DFT results

| Formula | Symmetry | Theory | Result |
|---|---|---|---|
| rhombohedral Rb3K2AuBi2 | R-3m | r2SCAN+rVV10 | mean on-site interatomic force constant (IFC) for Rb 19 N/m; mean on-site interatomic force constant (IFC) for K 27 N/m; mean on-site interatomic force constant (IFC) for Au 69 N/m; mean on-site interatomic force constant (IFC) for Bi 61 N/m |
| cubic Ni2TaAl | Fm-3m | r²SCAN | mean on-site interatomic force constant (IFC) for Ni 70 N/m; mean on-site interatomic force constant (IFC) for Ta 217 N/m; mean on-site interatomic force constant (IFC) for Al 147 N/m |
| monoclinic Ba3CuPtO6 | C2/c | r²SCAN | mean on-site interatomic force constant (IFC) for Ba 112 N/m; mean on-site interatomic force constant (IFC) for Cu 186 N/m; mean on-site interatomic force constant (IFC) for Pt 622 N/m; mean on-site interatomic force constant (IFC) for O 157 N/m |
| tetragonal Ba5PtSe4 | I4/mmm | r2SCAN+rVV10 | mean on-site interatomic force constant (IFC) for Ba 66 N/m; mean on-site interatomic force constant (IFC) for Pt 35 N/m; mean on-site interatomic force constant (IFC) for Se 61 N/m |
| tetragonal Cu2CdO4 | I41/a | r²SCAN | mean on-site interatomic force constant (IFC) for Cu 410 N/m; mean on-site interatomic force constant (IFC) for Cd 113 N/m; mean on-site interatomic force constant (IFC) for O 225 N/m |
| trigonal AgRhTeO6 | P-31c | r²SCAN | mean on-site interatomic force constant (IFC) for Ag 100 N/m; mean on-site interatomic force constant (IFC) for Rh 530 N/m; mean on-site interatomic force constant (IFC) for Te 520 N/m; mean on-site interatomic force constant (IFC) for O 203 N/m |
| double perovskite strontium copper tungstate | - | r²SCAN | mean on-site interatomic force constant (IFC) for Sr 96 N/m; mean on-site interatomic force constant (IFC) for Cu 189 N/m; mean on-site interatomic force constant (IFC) for W 606 N/m; mean on-site interatomic force constant (IFC) for O 199 N/m |
| orthorhombic Bi2O2(SeO4) | Ccce | r²SCAN | mean on-site interatomic force constant (IFC) for Bi 149 N/m; mean on-site interatomic force constant (IFC) for Se 859 N/m; mean on-site interatomic force constant (IFC) for O 199 N/m |
| monoclinic Sr6Y2Al4O15 | C2 | r²SCAN | mean on-site interatomic force constant (IFC) for Sr 108 N/m; mean on-site interatomic force constant (IFC) for Y 278 N/m; mean on-site interatomic force constant (IFC) for Al 464 N/m; mean on-site interatomic force constant (IFC) for O 203 N/m |
| orthorhombic AgAlTe2 (silver aluminium telluride) | Pmn21 | r2SCAN+rVV10 | mean on-site interatomic force constant (IFC) for Ag 56 N/m; mean on-site interatomic force constant (IFC) for Al 125 N/m; mean on-site interatomic force constant (IFC) for Te 116 N/m |
| orthorhombic Bi2In3S7 | Cmc21 | r2SCAN+rVV10 | mean on-site interatomic force constant (IFC) for Bi 89 N/m; mean on-site interatomic force constant (IFC) for In 94 N/m; mean on-site interatomic force constant (IFC) for S 82 N/m |
| Na3Li3Cr2F12 garnet | - | r2SCAN+U | mean on-site interatomic force constant (IFC) for Na 45 N/m; mean on-site interatomic force constant (IFC) for Li 93 N/m; mean on-site interatomic force constant (IFC) for Cr 481 N/m; mean on-site interatomic force constant (IFC) for F 125 N/m |
| BaPb2BrF5 | P4/nmm | r²SCAN | mean on-site interatomic force constant (IFC) for Ba 87 N/m; mean on-site interatomic force constant (IFC) for Pb 120 N/m; mean on-site interatomic force constant (IFC) for Br 24 N/m; mean on-site interatomic force constant (IFC) for F 68 N/m |
| orthorhombic HfGeS4 | Cmc21 | r2SCAN+rVV10 | mean on-site interatomic force constant (IFC) for Hf 251 N/m; mean on-site interatomic force constant (IFC) for Ge 178 N/m; mean on-site interatomic force constant (IFC) for S 150 N/m |
| high-pressure divanadyl pyrophosphate | - | r2SCAN+U | mean on-site interatomic force constant (IFC) for V 482 N/m; mean on-site interatomic force constant (IFC) for P 999 N/m; mean on-site interatomic force constant (IFC) for O 358 N/m |
| rhombohedral NaAsF6 | R-3 | r²SCAN | mean on-site interatomic force constant (IFC) for Na 52 N/m; mean on-site interatomic force constant (IFC) for As 854 N/m; mean on-site interatomic force constant (IFC) for F 190 N/m |
| monoclinic CeSe2Br2 | C2/m | r2SCAN+rVV10 | mean on-site interatomic force constant (IFC) for Ce 161 N/m; mean on-site interatomic force constant (IFC) for Se 115 N/m; mean on-site interatomic force constant (IFC) for Br 59 N/m |
| NaLaSe2 | R-3m | r2SCAN+rVV10 | mean on-site interatomic force constant (IFC) for Na 26 N/m; mean on-site interatomic force constant (IFC) for La 120 N/m; mean on-site interatomic force constant (IFC) for Se 76 N/m |
| Cs2Ni3S4 | P63/mmc | r2SCAN+rVV10 | mean on-site interatomic force constant (IFC) for Cs 35 N/m; mean on-site interatomic force constant (IFC) for Ni 189 N/m; mean on-site interatomic force constant (IFC) for S 151 N/m |
| triclinic BaBi6O4(PO4)4 | P-1 | r²SCAN | mean on-site interatomic force constant (IFC) for Ba 131 N/m; mean on-site interatomic force constant (IFC) for Bi 185 N/m; mean on-site interatomic force constant (IFC) for P 958 N/m; mean on-site interatomic force constant (IFC) for O 275 N/m |
| tetragonal Ca4BiPO | I4mm | r²SCAN | mean on-site interatomic force constant (IFC) for Ca 88 N/m; mean on-site interatomic force constant (IFC) for Bi 80 N/m; mean on-site interatomic force constant (IFC) for P 73 N/m; mean on-site interatomic force constant (IFC) for O 128 N/m |
| orthorhombic SrCoO3 (strontium cobaltate) | Pna21 | r2SCAN+U | mean on-site interatomic force constant (IFC) for Sr 90 N/m; mean on-site interatomic force constant (IFC) for Co 551 N/m; mean on-site interatomic force constant (IFC) for O 199 N/m |
| tetragonal Ba3SiO5 (tribarium silicate) | I4/mcm | r²SCAN | mean on-site interatomic force constant (IFC) for Ba 99 N/m; mean on-site interatomic force constant (IFC) for Si 716 N/m; mean on-site interatomic force constant (IFC) for O 197 N/m |
| 2H-molybdenum(IV) selenide | - | r2SCAN+rVV10 | mean on-site interatomic force constant (IFC) for Mo 351 N/m; mean on-site interatomic force constant (IFC) for Se 189 N/m |
| rhombohedral Sc2CrVO6 | R3 | r2SCAN+U | mean on-site interatomic force constant (IFC) for Sc 244 N/m; mean on-site interatomic force constant (IFC) for Cr 340 N/m; mean on-site interatomic force constant (IFC) for V 310 N/m; mean on-site interatomic force constant (IFC) for O 203 N/m |
| orthorhombic Tl2GeO3 | Cmc21 | r2SCAN+rVV10 | mean on-site interatomic force constant (IFC) for Tl 56 N/m; mean on-site interatomic force constant (IFC) for Ge 541 N/m; mean on-site interatomic force constant (IFC) for O 213 N/m |
| filled skutterudite SrFe4Sb12 | - | r²SCAN | mean on-site interatomic force constant (IFC) for Sr 52 N/m; mean on-site interatomic force constant (IFC) for Fe 177 N/m; mean on-site interatomic force constant (IFC) for Sb 117 N/m |
| hexagonal LaSF (lanthanum fluoride sulfide) | P63/mmc | r²SCAN | mean on-site interatomic force constant (IFC) for La 145 N/m; mean on-site interatomic force constant (IFC) for S 84 N/m; mean on-site interatomic force constant (IFC) for F 95 N/m |
| monoclinic CaY2Te2Se2 | P2/m | r2SCAN+rVV10 | mean on-site interatomic force constant (IFC) for Ca 71 N/m; mean on-site interatomic force constant (IFC) for Y 113 N/m; mean on-site interatomic force constant (IFC) for Te 85 N/m; mean on-site interatomic force constant (IFC) for Se 92 N/m |
| triclinic BaCrP2O7 | P-1 | r2SCAN+U | mean on-site interatomic force constant (IFC) for Ba 92 N/m; mean on-site interatomic force constant (IFC) for Cr 211 N/m; mean on-site interatomic force constant (IFC) for P 1011 N/m; mean on-site interatomic force constant (IFC) for O 350 N/m |
| monoclinic ZnSnAsP | Cc | r²SCAN | mean on-site interatomic force constant (IFC) for Zn 103 N/m; mean on-site interatomic force constant (IFC) for Sn 177 N/m; mean on-site interatomic force constant (IFC) for As 158 N/m; mean on-site interatomic force constant (IFC) for P 167 N/m |
| monoclinic Cd5ZnO6 | C2/m | r²SCAN | mean on-site interatomic force constant (IFC) for Cd 139 N/m; mean on-site interatomic force constant (IFC) for Zn 90 N/m; mean on-site interatomic force constant (IFC) for O 110 N/m |